First-principles data

At the r2SCAN+rVV10 level, Hg3Cd4Te6I2 (Cm) shows a formation energy of -0.4 eV per atom.